DFT results

| Compound | Symmetry | Theory | Formation enthalpy [eV/atom] |
|---|---|---|---|
| AlCoFe2 | P4/nmm | r2SCAN | -0.26 |